Simulation summary

r2SCAN shifted to the HSE06 gap+SOC predicts that BaPb2(CO3)2F2 (space group R-3m) has a real part of the refractive index at 589 nm with the electric field perpendicular to c of 2.05 and a c-axis refractive index at 589 nm of 1.83.
r2SCAN+rVV10 predicts that cubic Sr₂AuP (space group Fm-3m) has a minimum Sr–Au interatomic distance of 3.23 Å and a minimum Sr–P interatomic distance of 3.23 Å.